Computed values

adlayer of hfac on Al/Cu-terminated η2-CuAl(001) (axes b < c < a), 1.48 nm² cell, hfac: hexafluoroacetylacetonate by rev-vdW-DF2 (remark: at best metastable in rev-vdW-DF2) -> work function Φ at 0.7 nm⁻² 5.03 eV, adsorbate Bader charge, averaged over the adlayer, at 0.7 adsorbates/nm² -2.42 e, work function Φ at 2.0 nm⁻² 5.33 eV, adsorbate Bader charge, averaged over the adlayer, at 2.0 adsorbates/nm² -1.97 e
ordered AlSb0.5As0.5 (space group P-4m2), chlorine-on-arsenic substitution, ordered alloy by HSE -> most positive stable charge 2 e, lowest stable defect charge state 0.00 e
reaction MoO2(acac)2* → MoO2(acac)* + acac* on Mo(110) precovered with 4.6 O per nm², 1.75 nm² cell, acac: acetylacetonate by harmonic transition-state theory on optB88-vdW//rev-vdW-DF2 (remark: the same calculation in rev-vdW-DF2 missed its lab check on clean surfaces' barriers; DFT didn't follow the whole path; may be too fast, as any rise to the separated fragments isn't counted; further bonds break past the saddle) -> log₁₀ of the forward rate constant k_f (s⁻¹) at 200 °C 2.8, log₁₀ of the forward rate constant k_f (s⁻¹) at 300 °C 4.6, log₁₀ of the forward rate constant k_f (s⁻¹) at 400 °C 5.9, log10 of the reactive sticking coefficient at 300 °C, neglecting site blocking by the layer 0.0
a P vacancy near the interface of pseudomorphic In0.5Ga0.5As on InP(001), 8.2 Å into the InP from interface 1, at a site bonded to 4 In by HSE (remark: one site in one model; one charge is only metastable; this method missed its lab check) -> E_t − E_v (+1/-1), InP 1.05 eV, (+1/-1) charge transition level below the CBM of InP 0.28 eV
amorphous 2:1:3 indium-gallium-zinc oxide, Zn atom (bonded to 4 O; 3.66 Å from the defect) at an O vacancy (charge +2; the missing O was bonded to 1 In, 1 Ga and 2 Zn; nearest metals Zn at 2.1 Å, Zn at 2.3 Å, In at 2.4 Å, Ga at 2.4 Å and Zn at 3.3 Å) by r²SCAN (remark: not checked against measurements; a learned potential made the glass; without the cell's charged background, about 0.2 eV higher per unit of positive charge; with the core hole its sign may differ) -> initial-state ΔBE(Zn 1s) vs. the Zn mean in the defect-free film -0.11 eV, Zn 1s BE shift (initial state only, same atom, defective minus pristine) 0.27 eV
hydrolysis of the Si-Si bond in Si(SiH3)F2-SiH3 (a cluster model of silicon) in aqueous solution, in neat water with 6 additional explicit waters, associative route by ωB97M-V/C-PCM//B3LYP-D4 (remark: this method missed its lab check; in ωB97M-V/SMD it lies below a neighboring minimum, so is no barrier from that side) -> Gibbs free energy change at 25 °C from the separated reactants to the third transition state (2 H transfers) 71.2 kJ mol⁻¹
hexagonal La2O3 (space group P-3m1), antimony-on-lanthanum substitution, total magnetic moment 1 μB for q = +1 and 0 μB for q = 0 by r²SCAN (remark: one charge is never the lowest (negative U); the host also self-traps holes; such barriers missed their lab check, and real ones can be far lower) -> Marcus activation energy for hole capture by the defect in charge state 0 0.00 eV
Ge–Ge oxidation by H2O2(aq) in the Ge(GeH3)2(OH)-GeH3 cluster model of Ge, etchant conc. 1 M, single-step oxidation, 3 added explicit H₂O by ωB97M-V/C-PCM//B3LYP-D4 (remark: this method missed its lab check) -> Gibbs energy barrier ΔG‡ from separated reactants, Ge-Ge and O-O rupture with 2 Ge-O bonds formed, 25 °C 156.7 kJ mol⁻¹
non-crystalline In-Zn oxide of metal composition In:Zn = 1:2, O atom (bonded to 2 In and 1 Zn at 1.93 to 2.10 Å), defect-free, melt-quenched sample 4 by LAK on r²SCAN geometries (remark: such values missed their lab check; a learned potential made the glass) -> ¹⁷O QCC (C_Q) 2.87 MHz
non-crystalline Ga-Zn oxide of metal composition Ga:Zn = 1:1, O atom (bonded to 2 Ga and 1 Zn; 3.72 Å from the defect) at an O vacancy (charge +2; the missing O was bonded to 3 Ga; nearest metals Ga at 1.8 Å, Ga at 1.8 Å, Ga at 2.3 Å, Zn at 3.3 Å and Zn at 3.4 Å) by HSE06 on r²SCAN geometries (remark: such values missed their lab check; a learned potential made the glass; includes a lasting rearrangement of the glass) -> ¹⁷O QCC (C_Q) 4.93 MHz
HCO on Ir(111) in the presence of preadsorbed EtCp (1.2 ligands/nm²), 1.61 nm² surface supercell by RPBE//rev-vdW-DF2 (remark: the same calculation in rev-vdW-DF2 missed its lab check on clean surfaces) -> E_form (ref. CH4(g), H2O(g), H2(g)) 2.00 eV
otherwise uncovered (110) surface of GaAs, reaction H2(g) + Cl* → H* + HCl(g) (exchange with a surface group; the molecule's H atom bonds to the surface group's Cl atom, and the rest of the molecule stays on the surface) at a surface Ga atom, As-H at a neighbouring site, 1.35 nm² periodic surface cell by RPBE//r²SCAN+rVV10 (remark: not checked against measurements) -> reactant adsorption energy (negative if bound) 0.06 eV, reaction energy with both reactants and products at infinite separation 0.89 eV
reaction Hf(N(CH3)2)3(NH2)* → Hf(HN(CH3)2)(N(CH3)2)2(NH)* on Hf/N-terminated HfN(100) by harmonic transition-state theory on r²SCAN+rVV10//rev-vdW-DF2 (remark: the same calculation in rev-vdW-DF2 missed its lab check on barriers) -> log₁₀ of the forward rate constant k_f (s⁻¹) at 200 °C -2.1, log₁₀ of the forward rate constant k_f (s⁻¹) at 300 °C 0.6, log₁₀ of the forward rate constant k_f (s⁻¹) at 400 °C 2.5, log10 of the reverse rate constant in s⁻¹ at 300 °C 4.9
bilayer of GaSe-type GaInS2 (S-Ga-In-S from the bottom) on SnSe2 in AbC BaaB stacking, stacking listed bottom to top, anions in uppercase, layers strained to a common in-plane lattice constant by r²SCAN+rVV10 (remark: not checked against measurements) -> energy relative to AbC AccA stacking 2.36 meV per unit cell, vertical distance between the nearest atomic planes of adjacent layers 3.162 Å, potential step ΔV (upper minus lower vacuum) -358.6 mV, interlayer C-mode frequency (rigid-layer approximation) 14.3 cm^-1, interlayer breathing frequency ω_LB in the rigid-layer model 25.9 cm^-1, transferred electron density Δn (bottom layer → top layer) 0.40 ×10¹² cm⁻²
HCl adsorbed on Si-terminated tetragonal WSi2(112) precovered with 8.0 Cl per nm², 1.24 nm² cell by rev-vdW-DF2 (remark: this method missed its lab check on clean surfaces; the surface itself rearranges; the layer rearranges into a lower form than its reference; the layer has a lower arrangement that the search missed; may include a further rebuilding of the surface) -> adsorption energy ΔE_ads (exothermic negative) -0.23 eV, ΔE_ads relative to the clean surface (positive = weaker adsorption) 0.04 eV
baddeleyite (ZrO2), interstitial carbon atom, N↑ − N↓ equivalent to 1 μB at q = +3 and 0 μB at q = +2, higher-lying local minimum at q = +3 by DD-r²SCAN (remark: one charge is never the lowest (negative U); such values missed their lab check) -> 0 K emission peak width (FWHM) for capture of a CBM electron by the +3 charge state 0.70 eV
Br-substituted 2H-WSe2 (P63/mmc, 6.25% of the Se sublattice, 2.0×10²¹ dopants/cm³), layered bulk, periodic dopants (q = 0), undoped r2SCAN+rVV10 cell, w/o SOC by r²SCAN on r²SCAN+rVV10 geometries (remark: not checked against measurements) -> E_F − E_C (rigid-band approximation, undoped host at the same electron concentration) 0.292 eV, N(E_F) of the undoped host with rigid bands filled to the same electron concentration 1.6e+22 per eV per cm³
a 3-atom In cluster on α-cristobalite SiO2(101) with 2.4 OSiMe3 and 2.4 OH per nm², lowest form found, unreacted with the surface by rev-vdW-DF2 (remark: the same calculation in r2SCAN+rVV10 missed its lab check; an atom lies within the surface; may include a change of the surface itself) -> energy released per atom when isolated adatoms aggregate into the cluster (positive if exothermic) 0.60 eV, adatom detachment energy (one atom, final state an isolated adatom) 1.12 eV
an O vacancy in amorphous In-Ga-Sn oxide (In:Ga:Sn = 1:1:1), mean over sites, Fermi level at the conduction band minimum, against ½O2 by DD-PBE0 (remark: a learned potential made the glass; not checked against measurements; some of its traps are shallow in r2SCAN, and may ionise in a larger cell) -> defect formation energy E^f[X^q] for q = 0 3.13 eV
Si2H6 adsorbate on Si(111) with a complete Si–Cl termination layer, coverage 0.87 × 10¹⁴ cm⁻², molecular state by r²SCAN+rVV10 (remark: at best metastable, as a reacted form is lower in r2SCAN+rVV10) -> surface preparation energy (distortion to the adsorption geometry) 0.00 eV, adsorbate deformation energy 0.01 eV, adsorbate-slab interaction energy, excluding deformation energies -0.21 eV, adsorption energy contribution from nonlocal vdW correlation -0.16 eV
amorphous InGaZnO4 of low density (5.53 g/cm³), In atom (with a share of the trapped electrons; neighbours O at 2.17, 2.22 and 2.22 Å; nearest metal Zn at 3.07 Å; 1.48 Å from the defect) at an O vacancy with one H 2.6 Å away (charge -1; as H on metal; the missing O was bonded to 2 In and 1 Zn; the metals nearest to the vacant site are In at 1.5 Å, In at 1.9 Å, Zn at 3.3 Å, Zn at 3.4 Å and Zn at 3.5 Å) by r²SCAN (remark: such values missed their lab check, which had only other elements; a learned potential made the glass; the structure isn't a minimum in HSE06; metals trap two of the electrons, and in HSE06 such forms are almost never as stable as charge +1) -> ¹¹⁵In quadrupolar coupling constant C_Q -327 MHz, asymmetry η_Q of the quadrupole coupling tensor 0.21
fluorite CaF2, sodium-on-calcium substitution paired with a lanthanum-on-calcium substitution, lowest formation energy configuration for each q by r²SCAN (remark: not checked against measurements) -> relaxation volume in charge state +1 with the Fermi level at the valence band maximum 12.1 Å^3, defect relaxation volume in charge state +1 at E_F = E_CBM 22.8 Å^3
cyclo[CH2CH2CH2CHCH]_ads → cyclo[CH2CH2CHCHCH]_ads + H_ads at the platinum (111) surface by rev-vdW-DF2 (remark: this method missed its lab check) -> activation energy (E_a) relative to the adsorbed reactant state 0.74 eV, E_a,app (from the gas-phase reactant) -0.95 eV
rutile SnO2, nickel-on-tin substitution, charge -1, spin 3/2, about D2h symmetry, nucleus: O with 1 Ni at 2.01 Å and 2 Sn at 2.05 Å, 2.01 Å from the atom with the most spin, mean of 2 alike by HSE (remark: the ground state is unsure) -> atomic p spin population ρ_p (PAW sphere) 0.112 electrons